First-principles data

transition-state theory on rev-vdW-DF2//r²SCAN+rVV10 run on Mo(110) with a (2×1) overlayer of 0.5 ML O in threefold hollow sites, reaction RuO4 → RuO3* + O*, at a gas pressure of 10 Pa, in a 1.12 nm² simulation cell (remark: this method missed its lab check on sticking probabilities; a higher saddle may lie on the way; other bonds change too) finished: log10 of the back-reaction rate constant in s⁻¹ at 250 °C = 11.9